Computed values

crystal, symmetry, system, functional, result
V3Mo, Fm-3m, "(110) surface, 6.4 Å film", HISS, calculated Eg 0.00 eV
Hf4GaSnN2, No. 187, "Hf-site Nb (Nb_Hf) (site 2 of 2), substituted fraction x = 1/16", optPBE-vdW, substitution energy 0.86 eV
ScCoGe, P-62m, -, DFT (r2SCAN), ΔHf -0.64 eV atom⁻¹
BaGa2Se2Te2, No. 66, "neutral Te antisite on the Ga site (Te_Ga), 42-atom cell, μi = μi(pure element)", PET-MAD-S 1.6 (machine-learned potential), defect formation energy 2.93 eV